DFT results

Within r2SCAN, hexagonal O7P2Si(10-10) surface [P63/m, #176] (terminated by 2 O (out of P2O3), with P2O (out of P2O3) and 2 O beneath) is found to have a specific surface energy of 0.99 J/m2.

monoclinic In5S12Y3(10-1) surface [P21/m, #11] (terminated by half a layer of Y, with InS beneath) was studied in r2SCAN, where its displacement of surface yttrium atoms away from the middle of the slab equals -0.43 angstrom.

A disordered solid solution of LaGa0.375Cu0.625O3 [R-3c, #167] was studied in r2SCAN, where its average nearest-neighbor distance d(Cu–O) equals 1.97 angstrom and its average nearest-neighbor distance d(Ga–O) equals 1.97 angstrom.

N migration by the interstitial mechanism in BiTh2N2 [I4/mmm] (path: the easiest) was studied in r2SCAN on a learned potential's paths, where its diffusion energy barrier equals 0.51 eV.

monoclinic O4Rb2W(001) surface [C2/m, #12] (O-terminated, with O and Rb beneath, from the bulk band edges) was studied in r2SCAN, where its conduction band minimum below the vacuum level equals 1.55 eV.

Within r2SCAN with HSE06 band edges, a nitrogen substitutional on oxygen in B-Nb2O5 [C2/c, #15] (8f site at (0.11, 0.45, 0.97)) is found to have an emission linewidth at 300 K for electron capture by the 0 charge state of 0.62 eV.

Within r2SCAN+U, the (10-14) surface of SrMn(SO4)2 [R-3] (ending in O over O and O, from the bulk band edges) is found to have a conduction band minimum below the vacuum level of 1.75 eV.

orthorhombic ClNbO2 [Pnma, #62] was studied in r2SCAN+rVV10, where its exfoliation energy equals 15.4 meV/Å^2, its exfoliation energy per atom equals 27 meV/atom, its depth of the monolayer valence band maximum below the vacuum level equals 8.53 eV and its monolayer EA equals 5.71 eV.

A neutral vacancy on the selenium sublattice in hexagonal SSeW [P-6m2, #187] (Se-rich conditions) was studied in r2SCAN+rVV10, where its formation energy before relaxation equals 3.07 eV and its change in total magnetic moment equals 0.0 Bohr magnetons.

monoclinic F6H6O2Zr(11-2) surface [C2/c, #15] (F-terminated, with H beneath) was studied in r2SCAN+rVV10, where its specific surface energy equals 0.40 J/m2.

A substitutional oxygen dopant in cubic diamond (C) was studied in HSE06, where its (-1/-2) charge transition level above the VBM equals 5.18 eV and its (-1/-2) charge transition level below the CBM equals 0.12 eV.

The vacancy-beryllium pair (V_Ga–Be_Ga) in monoclinic Ga2O3 was studied in HSE06 (remark: Be_Ga–v_Ga can rearrange into a lower defect; v_Ga can rearrange into a lower defect), where its pairing energy for (Be_Ga-V_Ga)⁻² from Be_Ga⁻¹ + V_Ga⁻¹ (energy cost of separating the pair) equals -0.09 eV.

inverse trirutile O6V2W(100) surface (terminated by 3 O, with V2W beneath) was studied in r2SCAN+U, where its on-site magnetic moment μ of the outermost V atoms equals 1.36 Bohr magnetons.

Within r2SCAN+rVV10, UO2F2 [R-3m] is found to have an exfoliation energy of 12.5 meV/Å^2, an exfoliation energy per atom of 38 meV/atom and a depth of the monolayer valence band maximum below the vacuum level of 9.21 eV.

Within HSE06, the nitrogen-magnesium pair (N_O–Mg_Zr) in m-O2Zr (remark: the host may rearrange around N_O(+3)) is found to have a pairing energy for (Mg_Zr-N_O)⁺³ from Mg_Zr⁰ + N_O⁺³ (energy cost of separating the pair) of 3.42 eV and a pairing energy for (Mg_Zr-N_O)⁺¹ from Mg_Zr⁻² + N_O⁺³ (energy cost of separating the pair) of 2.58 eV.

Within r2SCAN with HSE06 band edges, a vacancy on the zinc sublattice in wurtzite-stannite Cu2GeS4Zn [Pmn21, #31] (growth conditions giving the lowest defect formation energy) (remark: further charges may be stable) is found to have a ΔE_f(q = -2) with the Fermi energy at the VBM of 2.51 eV.